Simulation summary

the gas-phase protolysis TiCpCl3 + N2H4 → Ti(NH2NH)Cl3 + CpH | ωB97X-D3(BJ) | Ti-C distance (reacting bond in the first reactant): 2.32 Å | Ti-C Mayer bond order (reacting bond in the first reactant): 2.13 | Hirshfeld charge on the Ti in the first reactant: 0.35 e | H-N distance (reacting bond in the second reactant): 1.02 Å | H-N Mayer bond order (reacting bond in the second reactant): 0.99
transition state of the gas-phase ligand exchange Ti(CH3)2Cp2 + SiH2Cl2 → Ti(CH3)Cp2Cl + SiH2ClCH3, along the singlet reaction coordinate | ωB97X-D3(BJ) | Ti-C distance (breaking bond): 2.63 Å | Ti-C Mayer bond order (breaking bond): 0.37 | Si-Cl distance (breaking bond): 2.58 Å | Si-Cl Mayer bond order (breaking bond): 0.48 | Ti-Cl distance (forming bond): 3.70 Å | Ti-Cl Mayer bond order (forming bond): 0.15
gas-phase protolysis Ti(CH3)2Cp2 + HCl → Ti(CH3)Cp2Cl + CH4 | ωB97X-D3(BJ) | Ti-C distance (reacting bond in the first reactant): 2.14 Å | Ti-C Mayer bond order (reacting bond in the first reactant): 1.11 | Hirshfeld charge on the Ti in the first reactant: 0.34 e | H-Cl distance (reacting bond in the second reactant): 1.28 Å | H-Cl Mayer bond order (reacting bond in the second reactant): 0.99